Simulation summary

InGaZnO4 (space group R3m) doped with 1.4×10²¹ cm⁻³ I on 2.78% of the O sites, layered crystal, Ga and Zn never sharing a layer, neutral dopant supercell, site bonded to 1 Ga and 3 Zn, cell not relaxed after doping (undoped r2SCAN lattice), no spin-orbit; HSE06 on r²SCAN geometries (remark: not checked against measurements); E_C(doped) − E_C(undoped) with the host cores aligned: -0.150 eV; spectral weight retained by the conduction band edge: 94 %; percentage contribution of iodine to the conduction band minimum (CBM): 1.3 %
AlP (F-43m) with Ge on 1.56% of the P sites (3.8×10²⁰ cm⁻³), periodic array of neutral dopants, at the undoped r2SCAN lattice, site symmetry 3m, no spin-orbit coupling; TASK on r²SCAN geometries (remark: not checked against measurements; another form is close in energy, and other methods may prefer it); E_C(doped) − E_C(undoped) with the host cores aligned: 0.009 eV; spectral weight retained by the conduction band edge: 100 %; percentage contribution of germanium to the conduction band minimum (CBM): 0.6 %; minority-minus-majority spin splitting of the conduction band minimum (CBM): 0.006 eV
Si (Fd-3m) with V on 1.56% of the Si sites (7.7×10²⁰ cm⁻³), periodic array of neutral dopants, at the undoped r2SCAN lattice, no spin-orbit coupling; HSE06 on r²SCAN geometries (remark: not checked against measurements; its carriers are neither clearly free nor bound); E_C(doped) − E_C(undoped) with the host cores aligned: 0.057 eV; spectral weight retained by the conduction band edge: 85 %; percentage contribution of vanadium to the conduction band minimum (CBM): 7.7 %